[r2SCAN+rVV10] freestanding (001)-oriented ZrO2 thin film 6 cation layers thick, cut from the ferroelectric orthorhombic Pca2_1 phase, polar axis c, with 1 HCl taken up on each face per 27 Å² cell, faces named by its polarization as cut (remark: not checked against measurements; the film left that phase as it relaxed, and what it became depends on the search): mean cation–anion bond length in cation layer 1 (numbered from the positively polarized face) = 2.119 Å, mean cation–anion bond length in cation layer 2 (numbered from the positively polarized face) = 2.137 Å, mean cation–anion bond length in cation layer 3 (numbered from the positively polarized face) = 2.141 Å, mean cation–anion bond length in cation layer 4 (numbered from the positively polarized face) = 2.141 Å, mean cation–anion bond length in cation layer 5 (numbered from the positively polarized face) = 2.135 Å, mean cation–anion bond length in cation layer 6 (numbered from the positively polarized face) = 2.138 Å